PBEsol, with independent particles run on RhScSi in Pnma, gap: HSE06, wavelength: 365, period: 100, width: 30, height: 150 finished: n_film(365 nm) = 2.55, extinction coefficient k of the film at 365 nm = 2.32
HSE06+D3 run on HgGa2Se2 in P-3m1 finished: net magnetic moment μ = 0.00 μB per atom
DFT-r2SCAN run on La2RhIrO6 in C2/m, (310) surface finished: specific surface energy = 1.20 J/m2
DFT-r2SCAN run on S3Sc5Si2 in C2/m finished: net magnetic moment μ = 0.00 μB per atom
r2SCAN+rVV10 run on beta-AsLiSe2, (100) surface plane (remark: may be polar) finished: specific surface energy = 0.29 J/m2
r2SCANh run on SrCaTa2Nb2O12 in P21 finished: optical dielectric constant = 4.48, min. optical phonon freq. (Γ point) = -12 cm^-1, max. Gamma-point phonon frequency (incl. LO/TO splitting) = 910 cm^-1
DFT-r2SCAN run on AlNi4Zn3 in Im-3m finished: cell volume per atom = 11.6 Å³ per atom
DFT-r2SCAN run on GaHf7O in P3m1 finished: K_0 = 128 GPa
r2SCAN, from the Fermi surface run on GaNTi3 in Pm-3m finished: average Drude plasma frequency = 1.91 eV
an independent-particle absorption spectrum (r2SCAN+rVV10, shifted to HSE06's gap) run on BaIn4Te7 in P4/mbm finished: independent-particle birefringence Δn in the long-wavelength limit = 0.493, spread in the absorption edge across light polarizations = 0.24 eV, static refractive index in the independent-particle approximation = 3.84, electronic contribution to the relative permittivity at the independent-particle level = 14.77, maximum theoretical power conversion efficiency (PCE) of a solar absorber layer 50 nm thick = 4.8 %, calculated blueshift of the optical absorption onset from the electronic band gap = 0.69 eV
r2SCAN+rVV10 run on InNb6Zr in R-3m finished: cell volume per atom = 18.7 Å³ per atom
Boltzmann equation in PBEsol run on MgSb3Zn2 in P21/c, temperature: 300 finished: isotropic average of κ_ph at room temperature from the Peierls-Boltzmann equation at the PBEsol level = 0.80 W m-1 K-1, phonon thermal conductivity κ_ph in the direction where it is lowest, from the Boltzmann equation with the PBEsol functional at room temperature = 0.74 W m-1 K-1, max/min anisotropy ratio of κ_lat at room temperature from Boltzmann transport calculations using the PBEsol functional = 1.19, average phonon linewidth-to-frequency ratio at room temperature from the Boltzmann transport equation with PBEsol = 5.17 %, coherence fraction κ_C/κ_L at room temperature (PBEsol, BTE) = 22.29 %